Calculated properties

[DFT-PBEsol] WP4 (space group C2/c, monoclinic), As_P defect (next to 2 P and 2 W), on 1 of 24 sublattice sites: energy of substitution = 0.68 eV
[PET-OMat-S (machine-learned potential)] wurtzite-stannite Ag2ZnGeS4, Cd_Zn defect, on 1 of 4 sublattice sites: energy of substitution = 0.27 eV
[r2SCAN+SOC] CaPtPdIn (space group F-43m, cubic), Cd_Ca defect, on 1 of 8 sublattice sites: energy of substitution = 0.79 eV
[DFT-PBEsol] Hf4Co7Ge6 (space group Im-3m, cubic), Pt_Ge defect, on 1 of 12 sublattice sites: energy of substitution = 0.80 eV
[DFT-PBEsol] A15 V3Pt (space group Pm-3n, cubic), Bi_V defect, on 1 of 24 sublattice sites: energy of substitution = 2.25 eV
[DFT (r2SCAN)] MgPt5As (space group P4/mmm, tetragonal), Sb_As defect, on 1 of 4 sublattice sites: energy of substitution = 0.27 eV
[PET-OMat-S (machine-learned potential)] Cu3Si (space group Pmmn), Ni substituting for Cu (site 1 of 2), 1 in 24: energy of substitution = -0.53 eV
[DFT-PBEsol] LiCaGaN2 (space group P21/c, monoclinic), P_N defect (site 2 of 2), on 1 of 16 sublattice sites: energy of substitution = 1.52 eV
[DFT (LDA)] Rb2Cu2TiS4 (space group P42/mcm, tetragonal), Hg_Cu defect, on 1 of 8 sublattice sites (remark: doubtful: it includes the strain energy of another functional's geometry): energy of substitution = 1.70 eV
[DFT-PBEsol] spinel CdIn2O4 (space group Fd-3m), Co substituting for In, 1 in 8: energy of substitution = 2.05 eV
[AM05] Au4Ga3Sb3 (space group P3m1, trigonal), Ag_Au defect (site 3 of 4), on 1 of 12 sublattice sites (remark: doubtful: it includes the strain energy of another functional's geometry): energy of substitution = 0.59 eV
[MACE-MPA-0 (machine-learned potential)] ordered Sc0.125In0.375Al0.5N (space group P3m1, trigonal), Pb_In defect (site 3 of 3), on 1 of 9 sublattice sites: energy of substitution = 1.77 eV
[hybrid DFT (HSE06)] Ag2CdSiS2Se2 (space group C2, monoclinic), Te_Se defect, on 1 of 8 sublattice sites (remark: doubtful: it includes the strain energy of another functional's geometry): energy of substitution = 0.54 eV
[PET-MAD-S 1.6 (machine-learned potential)] AgInSe2 (space group R-3m), Mg substituting for Ag, 1 in 7: energy of substitution = -2.17 eV
[BEEF-vdW] KSr2Nb3O9 (space group P-3m1, trigonal), Ba_Sr defect, on 1 of 4 sublattice sites (remark: doubtful: it includes the strain energy of another functional's geometry): energy of substitution = -0.02 eV
[r2SCAN+SOC] MgScAu2Si2 (space group Amm2, orthorhombic), Ge_Si defect, on 1 of 8 sublattice sites (remark: doubtful: it includes the strain energy of another functional's geometry): energy of substitution = 0.11 eV
[DFT-PBEsol] Ba2GeP2 (space group P21/c, monoclinic), Al_Ge defect, on 1 of 8 sublattice sites: energy of substitution = 0.12 eV
[WC] Tl3ClBr2 (space group C2/m, monoclinic), S_Cl defect, on 1 of 5 sublattice sites (remark: doubtful: it includes the strain energy of another functional's geometry): energy of substitution = 2.04 eV
[vdW-DF] CrRh2Se4 (space group P-1), Mn substituting for Rh, 1 in 8 (remark: doubtful: it includes the strain energy of another functional's geometry): energy of substitution = -0.58 eV
[DFT (r2SCAN)] Ca3Au9Sn2 (space group C2/m, monoclinic), Sc_Ca defect (18-fold site), on 1 of 6 sublattice sites: energy of substitution = 0.26 eV
[PET-OMAD-S (machine-learned potential)] Y5ScN6 (space group C2/m, monoclinic), Hf_Y defect (site 3 of 3), on 1 of 15 sublattice sites: energy of substitution = -0.86 eV
[r2SCAN+rVV10+SOC] Y3ZrRh4 (space group P4/mmm, tetragonal), Sr_Y defect (14-fold site), on 1 of 12 sublattice sites: energy of substitution = 1.48 eV
[DFT (r2SCAN)] Mn2CoPtNi2Al2 (space group P-4m2), Cd substituting for Mn, 1 in 8 (remark: doubtful: it relaxed to a cell whose proportions differ from the given one's by over 8%): energy of substitution = 1.66 eV
[SevenNet-0 (machine-learned potential)] RuAl2 (space group I4/mmm, tetragonal), Mg_Al defect, on 1 of 18 sublattice sites: energy of substitution = 0.93 eV
[DFT-PBEsol] NbW2MoS8 (space group P1, triclinic), Bi_W defect (site 1 of 2), on 1 of 6 sublattice sites (remark: doubtful: it includes the strain energy of another functional's geometry): energy of substitution = 5.56 eV
[DFT-PBEsol] ordered Sn0.5Ge0.5 (space group Cm, monoclinic), Bi_Ge defect (next to 2 Ge and 2 Sn), on 1 of 18 sublattice sites: energy of substitution = 0.48 eV
[hybrid DFT (HSE06)] Mg3Cd4S6Se (space group Cm, monoclinic), As_S defect (site 2 of 6), on 1 of 12 sublattice sites (remark: doubtful: it includes the strain energy of another functional's geometry): energy of substitution = 3.11 eV
[r2SCAN+D3(BJ)] HfS3 (space group P21/m, monoclinic), Zn_Hf defect, on 1 of 12 sublattice sites: energy of substitution = 5.91 eV
[optB88-vdW] Sc4Ir2In (space group R-3m), Pt substituting for Ir, 1 in 8 (remark: doubtful: it includes the strain energy of another functional's geometry): energy of substitution = -0.47 eV
[DFT (r2SCAN)] YScInN3 (space group P2/m, monoclinic), C_N defect (next to 3 In, 1 Sc and 2 Y), on 1 of 12 sublattice sites: energy of substitution = 3.61 eV
[DFT-PBEsol] ordered ZrTiGe0.5Si0.5 (space group P4mm, tetragonal), In_Si defect, on 1 of 4 sublattice sites: energy of substitution = 2.25 eV
[SCAN] Fe2Al3Si (space group Fd-3m, cubic), Sn_Fe defect, on 1 of 8 sublattice sites (remark: doubtful: it includes the strain energy of another functional's geometry): energy of substitution = 3.53 eV